| crystal | space group | system | method | remark | top optical phonon [cm⁻¹] |
|---|---|---|---|---|---|
| TiHfS4 | P3m1 | - | PET-OMAD-S+D3(BJ) (machine-learned potential) | without LO-TO splitting | 359 |
| W2S3Se | P3m1 | -0.5% biaxial strain in the (0001) plane | PBE+D3(BJ) | without LO-TO splitting | 433 |
| HfSc3N4 | Pm-3m | - | PBEsol | without LO-TO splitting | 539 |
| CuZn3O4 | Cm | - | MACE-MPA-0 (machine-learned potential) | without LO-TO splitting | 496 |